Calculations on the band of the antisymmetric Si-O stretch of O bonded to two Si (one mode per cell) at the reacting site before the step O-SiMe3* + AlMe3 → O-AlMe2* + SiMe4 (earlier: SiMe3(NMe2) binds at O-H and loses NMe2 as HNMe2) on alpha-cristobalite SiO2 (101) surface carrying 4.9 × 10¹⁴ single silanols/cm² (1.6 nm² supercell) with rev-vdW-DF2 (remark: not checked against measurements) yield an infrared intensity I_⊥ (per cell, field perpendicular to the surface plane) of 340 km/mol.
With r²SCAN-D4//ωB97X-D3(BJ), we obtain for the gas-phase ligand exchange Pt(acac)2 + SiH(CH3)3 → PtH(acac) + Si(CH3)3(OC(CH3)(CHC(CH3)(O))) (acac: acetylacetonate) (remark: not checked against measurements) an enthalpy of the singlet transition state for step 1 of 2 relative to the separated reactants at 298 K of 99.2 kJ mol⁻¹.
Calculations on the transition state of the gas-phase insertion WH2Cp2 + SiHCl → WH(SiH2Cl)Cp2 (on the S = 0 spin surface) with ωB97X-D3(BJ) yield an imaginary frequency magnitude of 716 cm⁻¹ and a total Hirshfeld charge of the reactant 1 fragment of 0.34 e.
With r2SCAN meta-GGA, we obtain for the P63mc phase of GaN incorporating 2.7×10²¹ Y atoms per cm³ in place of 6.25% of its Ga atoms (neutral dopants in a periodic supercell, undoped r2SCAN lattice parameters, without SOC) (remark: not checked against measurements) a host-band free-carrier count per dopant of 0.00.